Within PET-OMat-S (machine-learned potential), Mg₂PtZn₃ (R3̄m, rhombohedral) (remark: without LO-TO splitting) is found to have an ω_max(Γ) of 288 1/cm.

Within MS1, Mg₃BN₃ (magnesium boron nitride) (P4/mmm, tetragonal) (-1.2% [110] uniaxial strain) is found to have a calculated direct band gap of 0.808 eV.

Ba₃GeSn₂O₉ (P3̄m1, trigonal) was studied in HSE06, where its cell volume per atom equals 13.2 A^3/atom.

Hf₄Nb₄ZnIn (Cmmm, orthorhombic) was studied in PET-OMat-S (machine-learned potential), where its E_f equals -0.11 eV per atom.

Within HSE06, V₂PdCuS₄ (P3̄m1, trigonal) is found to have a calculated band gap of 0.00 eV.

CuAg (P6̄m2, hexagonal) was studied in LDA, where its wavenumber of the lowest-lying optical phonon at the Brillouin zone centre (negative if imaginary) equals 98.03 1/cm.

Within r2SCAN, TiPtCu (P4/nmm, tetragonal) (fixed TiPtAu cell) is found to have a DOS near EF (about ±0.2 eV) of 0.405 states/eV per atom, a Drude ħω_p (rms average over x, y and z) of 3.838 eV, an in-plane Drude plasma frequency of 4.192 eV, a c-axis Drude plasma frequency of 3.010 eV, an orientation-averaged ρλ product of 16.76 10⁻¹⁶ Ω m² and an ab-plane ρ × λ of 14.31 10⁻¹⁶ Ω m².

Within r2SCAN, Ti2MoC (C2/m) (on the lattice of Ti2NbC) is found to have a wavenumber of the lowest-lying optical phonon at the Brillouin zone centre (negative if imaginary) of 91.58 1/cm.

K₅RbOTe₂ (I4mm, tetragonal) was studied in r2SCAN, where its mean high-frequency relative permittivity equals 3.802 and its long-wavelength refractive index n∞ averaged over polarisation directions equals 1.950.

Cu₂CdGeSe₂S₂ (P1, triclinic) was studied in PBEsol+D3, where its cell volume per atom equals 20.5 A^3/atom.

ScZnRhO₄ (Imma, orthorhombic) (ε_biax = -0.75% in the (100) plane) was studied in PBEsol, where its cell volume per atom equals 11.1 A^3/atom.

Within r2SCAN, CdHg3Te2Se2 (C2) is found to have a cell volume per atom of 32.3 A^3/atom.

Within PBEsol, Ni₂CuIn (P4/mmm, tetragonal) is found to have a θD from the mean sound velocity of 387.0 K.

V3Ru (Cmcm) was studied in PET-MAD-S 1.6 (machine-learned potential), where its cell volume per atom equals 13.2 A^3/atom.

CaFeC (P4/nmm, tetragonal) was studied in r2SCAN, where its DOS near EF (about ±0.4 eV) equals 0.628 states/eV per atom.

Y₁₀PN (P2/m, monoclinic) was studied in SG4, where its DOS near EF (about ±0.4 eV) equals 1.203 states/eV per atom.

Within r2SCAN, Co₂AgAl₂ (Cm, monoclinic) is found to have a net magnetic moment μ of 0.59 μ_B/atom.

Within PBEsol, SrMgPdGe₂ (I4̄m2, tetragonal) is found to have an elastic modulus C33 of 140.2 GPa, an elastic modulus C44 of 49.55 GPa, a Voigt-Reuss-Hill Poisson ratio ν_VRH of 0.253, a polycrystalline longitudinal elastic wave velocity vl of 4.680 km s⁻¹, an aggregate shear-wave velocity VS of 2.690 km s⁻¹ and a θD from the mean sound velocity of 326.0 K.

Ga₄GeAs₂Se (I4̄2m, tetragonal) was studied in MACE-MPA-0+D3(BJ) (machine-learned potential), where its E_f equals -0.26 eV per atom.

rock-salt CaSe (Fm-3m) was studied in LDA, where its bulk modulus K equals 57 GPa. Measurements on it find a bulk modulus of 52 GPa (298 K, isothermal).

Within r2SCAN, Au₃TaTe₄ (P4̄3m, cubic) is found to have a crystallographic density Dx of 8.569 g/cm3, an average nearest-neighbor distance of 2.716 Å, an a-axis lattice constant of 6.287 Å and an average nearest-neighbor distance at the 4-coordinate Au site of 2.720 Å.

Within HSE06, AlB₃N₄ (P4̄3m, cubic) (uniaxial ε_[110] = -1.5%, ε⊥ = 0) is found to have a calculated band gap of 4.85 eV.

Cs₄AuCuAs₂ (C2/m, monoclinic) (uniaxial ε_[100] = +1.5%, ε⊥ = 0) was studied in HSE06, where its calculated direct band gap equals 1.698 eV.

Within r2SCAN, MgZn3Te4 (P-43m) is found to have an E_f of -0.67 eV per atom.